formula, case, theory, remark, result
otherwise hydrogen-terminated Si(001) 2x1 surface with rebonded SB-type steps, "reaction SiH3Cl(g) → SiH3* + Cl* (dissociative adsorption) at two neighbouring rebonded atoms at a step's foot (bare Si and bare Si), periodic surface cell, 4.73 nm²", HSE06-D3(BJ)//r²SCAN+rVV10, r2SCAN+rVV10 missed its lab check on barriers, "activation barrier relative to the adsorbed state 0.10 eV; saddle-point energy relative to the separated reactants -0.32 eV; reverse barrier 2.40 eV; E_a,overall (largest energy increase from any state to a later one) 0.10 eV"
"methylated amorphous SiO2 (a model of SiOCH), with 2.8 Si-CH3 and 1.4 OH per nm², carrying the product of C-H* + RuO4 → C-(RuO4·H)*", "reaction RuO2(OH)(μ-O)* + H2 → (RuO2(OH)(μ-O)·H2)* (with its H-H bond parted), simulation cell cross-section 1.45 nm²", HSE06-D3(BJ)//r²SCAN+rVV10, not checked against measurements; a higher saddle may lie on the way; a spin crossing wasn't calculated; one patch of a glass that a learned potential made; the path was followed in a higher electronic state; the slab may have a lower form, activation energy from the adsorbed state 1.39 eV; E_TS − E(separated reactants) 1.30 eV
amorphous Si₃N₄ surface with 4.3 NH₂ nm⁻² and 4.3 NH nm⁻², "reaction MoF6 → MoF5* + F* (opening one of the surface's Si-N bonds), simulation cell cross-section 1.16 nm²", optB88-vdW//r²SCAN+rVV10, r2SCAN+rVV10 missed its lab check on barriers; its edge-sharing tetrahedra may be unusually reactive; one patch of a glass that a learned potential made; the slab has a lower form, activation energy from the adsorbed state 0.53 eV; E_TS − E(separated reactants) -0.60 eV
"Ge(001)-(2×1), bare except at the reaction site", "reaction H* + H* → H2(g) (recombinative desorption) at neighbouring atoms of two dimers in one row (Ge-H and Si-H), periodic surface cell, 2.56 nm²", RPBE//r²SCAN+rVV10, r2SCAN+rVV10 missed its lab check on barriers, activation energy E_a 1.56 eV; activation energy of the reverse reaction starting from the adsorbed products 0.52 eV
H-covered diamond(001)-2×1, "reaction H(g) + H* → H2(g) (abstraction by a radical) at a surface C atom, periodic surface cell, 1.01 nm²", r²SCAN+rVV10, this method missed its lab check on barriers, "activation barrier relative to the adsorbed state 0.16 eV; saddle-point energy relative to the separated reactants 0.07 eV; activation energy of the reverse reaction starting from the adsorbed products 0.23 eV; overall reaction barrier, maximum energy rise from any state to a subsequent state, including product desorption 0.16 eV"
H-terminated 4H-SiC(11-20), "reaction SiCl2(g) + H* → SiHCl2* (insertion in a surface bond) at a surface Si atom, periodic surface cell, 1.07 nm²", r²SCAN+rVV10, not checked against measurements, "activation barrier relative to the adsorbed state 0.78 eV; saddle-point energy relative to the separated reactants 0.19 eV; reverse barrier 1.85 eV; E_a,overall (largest energy increase from any state to a later one) 0.78 eV"